Simulation summary

Q: What does HSE06 hybrid DFT give for a nearest-neighbor P_Ge–Sb_Si pair in zinc-blende Si0.5Ge0.5 (ordered alloy, ground-state structure in each charge state) (remark: not checked against measurements)?
A: The defect relaxation volume for q = 0 is 8.5 Å^3, the slope of the defect formation energy versus biaxial strain in the (001) plane (tensile positive) for charge state 0 is -59 meV/%, the minimum ∂E_form/∂ε over orientations, uniaxial tension along [110] with lateral relaxation, charge state 0 is -64 meV/% and the maximum ∂E_form/∂ε over orientations, uniaxial tension along [110] with lateral relaxation, charge state 0 is 7 meV/%.

Task: estimate the HSE06 hybrid DFT result for a vacancy of O next to a vacancy of O in cubic Y2O3 (space group Ia-3) (in its lowest form at each charge) (remark: not checked against measurements).
Answer: defect relaxation volume for q = 0 2.2 Å^3, (dE_f/dε_∥)_min over orientations, (001) biaxial strain, tension positive, q = 0 -38 meV/%, (dE_f/dε_∥)_max over orientations, (001) biaxial strain, tension positive, q = 0 -8 meV/%, minimum ∂E_form/∂ε over orientations, uniaxial tension along [110] with lateral relaxation, charge state 0 -15 meV/% and maximum ∂E_form/∂ε over orientations, uniaxial tension along [110] with lateral relaxation, charge state 0 -3 meV/%

Q: What does DD-r2SCAN give for a nearest-neighbor N_Si–V_Si pair in 4H-silicon carbide (at the lowest point of the migration energy curve) (remark: not checked against measurements)?
A: The relaxation volume for q = -2, E_F at the VBM is -8.4 Å^3 and the relaxation volume at charge -2, Fermi level at the bottom of the conduction band is -9.4 Å^3.

Task: estimate the r2SCAN meta-GGA result for the point defect N_i in wurtzite gallium nitride (space group P6_3mc) (minimum-energy configuration at every charge state) (remark: not checked against measurements).
Answer: relaxation volume for q = +1, E_F at the VBM 13.1 Å^3, relaxation volume at charge +1, Fermi level at the bottom of the conduction band 18.8 Å^3, gradient of formation energy against tensile biaxial strain, (001) plane, charge +1, p-type limit (E_F at VBM) -285 meV/%, minimum ∂E_form/∂ε over orientations, uniaxial tension along [100] with lateral relaxation, charge state +1, Fermi level at E_v -119 meV/% and max. dE_f/dε over orientations (uniaxial stress ∥ [100], tensile ε > 0, q = +1, E_F = E_VBM) -50 meV/%

Q: What does DFT (PBEsol) give for a nearest-neighbor Al_Mg–V_Mg pair in periclase (magnesium oxide) (at the lowest point of the migration energy curve) (remark: a rival form or path lies close; not checked against measurements)?
A: The relaxation volume for q = -1, E_F at the VBM is -1.5 Å^3 and the relaxation volume at charge -1, Fermi level at the bottom of the conduction band is -11.3 Å^3.

Task: estimate the r2SCAN meta-GGA result for the point defect Sb_La in hexagonal lanthanum oxide (minimum-energy configuration at every charge state) (remark: not checked against measurements).
Answer: relaxation volume for q = -2, E_F at the VBM 17.7 Å^3, relaxation volume at charge -2, Fermi level at the bottom of the conduction band 17.2 Å^3, gradient of formation energy against tensile biaxial strain, (001) plane, charge -2, p-type limit (E_F at VBM) -280 meV/%, minimum ∂E_form/∂ε over orientations, uniaxial tension along [100] with lateral relaxation, charge state -2, Fermi level at E_v -104 meV/% and max. dE_f/dε over orientations (uniaxial stress ∥ [100], tensile ε > 0, q = -2, E_F = E_VBM) -22 meV/%

Q: What does r2SCAN meta-GGA give for S on W's site in W (space group Im-3m) (remark: the same calculation in PBEsol missed its lab check)?
A: The relaxation volume is -1.0 Å^3, the lowest (most negative or least positive) strain derivative of the formation energy among defect orientations, (110) biaxial tension is 21 meV/%, the upper bound over defect orientations of the formation energy change per unit tensile biaxial strain in the (110) plane is 26 meV/%, the lowest slope of formation energy vs. tensile strain among defect orientations, uniaxial stress along [100] is 7 meV/% and the maximum ∂E_form/∂ε over orientations, uniaxial tension along [100] with lateral relaxation is 13 meV/%.

Q: What does r2SCAN meta-GGA give for the point defect Si_i in tungsten disilicide (space group I4/mmm) (remark: another form has nearly the same energy)?
A: The defect relaxation volume (225-site supercell) is 19.3 Å^3 and the separation between the defect atom and its nearest Si neighbour is 2.18 Å.

Task: estimate the DFT (PBEsol) result for the point defect C_N in rock-salt titanium nitride (remark: not checked against measurements).
Answer: relaxation volume 1.2 Å^3, strain derivative of the formation energy under tensile biaxial strain in the (001) plane -35 meV/% and dE_f/dε (uniaxial stress ∥ [100], tensile ε > 0) -15 meV/%

Task: estimate the r2SCAN meta-GGA result for a nearest-neighbor Al_C–V_C pair in diamond (carbon) (minimum-energy configuration at every charge state).
Answer: relaxation volume for q = -2, E_F at the VBM 5.0 Å^3, relaxation volume at charge -2, Fermi level at the bottom of the conduction band 3.3 Å^3, minimum dE_f/dε over defect orientations for biaxial tensile strain in the (001) plane, q = -2, E_F at the VBM -289 meV/%, upper bound over defect orientations of the formation energy change per unit tensile biaxial strain in the (001) plane, charge -2, Fermi level at VBM -229 meV/%, minimum ∂E_form/∂ε over orientations, uniaxial tension along [110] with lateral relaxation, charge state -2, Fermi level at E_v -297 meV/% and max. dE_f/dε over orientations (uniaxial stress ∥ [110], tensile ε > 0, q = -2, E_F = E_VBM) 13 meV/%

Q: What does r2SCAN meta-GGA give for a nearest-neighbor F_O–N_O pair in rutile germanium dioxide (minimum-energy configuration at every charge state) (remark: not checked against measurements)?
A: The defect relaxation volume for q = 0 is 3.6 Å^3, the slope of the defect formation energy versus biaxial strain in the (001) plane (tensile positive) for charge state 0 is -70 meV/% and the strain coefficient of the formation energy for uniaxial stress along [100], tension positive, charge state q = 0 is -18 meV/%.

Q: What does r2SCAN meta-GGA give for the point defect Sn_Si in cobalt monosilicide (space group P2_13)?
A: The defect relaxation volume (216-site supercell) is 10.1 Å^3, the separation between the defect atom and its nearest Co neighbour is 2.42 Å and the Bader charge on the Sn point-defect atom is 0.58 e.

Q: What does DFT (PBEsol) give for the point defect Ni_Mo in α-molybdenum disilicide (space group I4/mmm) (remark: not checked against measurements)?
A: The relaxation volume is -2.2 Å^3, the strain derivative of the formation energy under tensile biaxial strain in the (001) plane is 32 meV/% and the dE_f/dε (uniaxial stress ∥ [100], tensile ε > 0) is 12 meV/%.

Q: What does HSE06 hybrid DFT give for the point defect Na_i in ZB gallium arsenide (at the lowest point of the migration energy curve) (remark: the same calculation in r2SCAN missed its lab check)?
A: The relaxation volume for q = +1, E_F at the VBM is 16.2 Å^3 and the relaxation volume at charge +1, Fermi level at the bottom of the conduction band is 35.0 Å^3.

Task: estimate the HSE06 hybrid DFT result for P on Al's site in wurtzite AlN (space group P63mc) (in its lowest form at each charge) (remark: not checked against measurements).
Answer: defect relaxation volume for q = 0 3.6 Å^3, slope of the defect formation energy versus biaxial strain in the (001) plane (tensile positive) for charge state 0 97 meV/% and strain coefficient of the formation energy for uniaxial stress along [100], tension positive, charge state q = 0 35 meV/%

Task: estimate the DFT (PBEsol) result for Sn on Al's site in θ-CuAl2 (space group I4/mcm) (remark: not checked against measurements).
Answer: relaxation volume 8.3 Å^3, strain derivative of the formation energy under tensile biaxial strain in the (001) plane -54 meV/% and dE_f/dε (uniaxial stress ∥ [100], tensile ε > 0) -18 meV/%

Q: What does HSE06 hybrid DFT give for the point defect B_i in diamond cubic silicon (minimum-energy configuration at every charge state)?
A: The relaxation volume for q = +1, E_F at the VBM is -3.2 Å^3, the relaxation volume at charge +1, Fermi level at the bottom of the conduction band is -6.1 Å^3, the gradient of formation energy against tensile biaxial strain, (001) plane, charge +1, p-type limit (E_F at VBM) is 25 meV/%, the minimum ∂E_form/∂ε over orientations, uniaxial tension along [110] with lateral relaxation, charge state +1, Fermi level at E_v is 2 meV/% and the max. dE_f/dε over orientations (uniaxial stress ∥ [110], tensile ε > 0, q = +1, E_F = E_VBM) is 21 meV/%.

Q: What does r2SCAN meta-GGA give for the point defect Ru_i in monoclinic hafnium oxide (minimum-energy configuration at every charge state) (remark: not checked against measurements)?
A: The relaxation volume for q = +1, E_F at the VBM is 9.6 Å^3 and the relaxation volume at charge +1, Fermi level at the bottom of the conduction band is 10.5 Å^3.

Q: What does DFT (PBEsol) give for a nearest-neighbor Ti_Zr–V_Zr pair in monoclinic zirconia (at the lowest point of the migration energy curve) (remark: a rival form or path lies close; not checked against measurements)?
A: The relaxation volume for q = -4, E_F at the VBM is 9.4 Å^3 and the relaxation volume at charge -4, Fermi level at the bottom of the conduction band is 5.5 Å^3.

Q: What does DFT (PBEsol) give for the point defect Sb_Ru in CsCl-type ruthenium aluminide (remark: not checked against measurements)?
A: The relaxation volume is 9.1 Å^3, the strain derivative of the formation energy under tensile biaxial strain in the (001) plane is -130 meV/% and the dE_f/dε (uniaxial stress ∥ [100], tensile ε > 0) is -44 meV/%.

Task: estimate the HSE06 hybrid DFT result for the point defect Zr_Ga in β-gallium oxide (space group C2/m) (minimum-energy configuration at every charge state) (remark: not checked against measurements).
Answer: relaxation volume for q = +1, E_F at the VBM 8.3 Å^3, relaxation volume at charge +1, Fermi level at the bottom of the conduction band 15.7 Å^3, gradient of formation energy against tensile biaxial strain, (001) plane, charge +1, p-type limit (E_F at VBM) -137 meV/% and dE_f/dε (uniaxial stress ∥ [100], tensile ε > 0, q = +1, E_F = E_VBM) -23 meV/%

Task: estimate the HSE06 hybrid DFT result for the point defect Ag_Sn in rutile tin dioxide (minimum-energy configuration at every charge state) (remark: not checked against measurements).
Answer: relaxation volume for q = -1, E_F at the VBM 3.7 Å^3 and relaxation volume at charge -1, Fermi level at the bottom of the conduction band -5.1 Å^3

Q: What does r2SCAN meta-GGA give for Al on Pd's site in Pd2Al3 (space group P-3m1)?
A: The defect relaxation volume (180-site supercell) is 4.7 Å^3, the separation between the defect atom and its nearest Al neighbour is 2.63 Å, the Al defect-atom offset from the site center, Δr is 0.09 Å and the Bader charge on the Al point-defect atom is 0.07 e.

Q: What does DFT (PBEsol) give for Zr on Au's site next to a vacancy of Au in Au (space group Fm-3m) (in the lowest form on its migration path) (remark: this method missed its lab check)?
A: The relaxation volume is -3.8 Å^3.